Compound; Space group; Case; Theory; Remark; ΔEB(Si 2p) relative to the same site in the perfect lattice [eV]; Si 2p XPS chemical shift vs. the mean of all silicon sites in the defect-free crystal [eV]
4H-SiC; P63mc; chlorine-for-carbon substitution adjacent to a phosphorus-for-silicon substitution, 4H polytype, charge 0, on the C site with 4 Si at 1.88 to 1.90 Å and the Si site with 4 C at 1.89 to 1.90 Å, atom: Si with 3 C at 1.85 Å and 3 Si at 2.48 to 2.50 Å, 2.6 Å from the defect; PBEsol ΔSCF on r²SCAN geometries; "such values missed their lab check; the frozen core may make Si's shifts 10 to 20% too large"; -0.96; -0.98